Computed values

formula & space group & case & theory & remark & ¹⁴N isotropic hyperfine coupling constant [MHz] & ¹⁴N anisotropic hyperfine constant b (A∥ = a + 2b) [MHz] & ¹⁴N nuclear quadrupole coupling constant [MHz] & net spin within the atom's Voronoi cell [electrons] \\
\hline
β-trisilicon tetranitride & P6$_3$/m & Si vacancy adjacent to a C-on-Si substitution, charge 0, spin 1, about C1 symmetry, nucleus: N with 2 Si at 1.63 to 1.64 Å, 2.97 Å from the atom with the most spin & PBEsol on HSE06 geometries & the ground state is unsure & 8.12 & 3.44 & -1.16 & 0.158 \\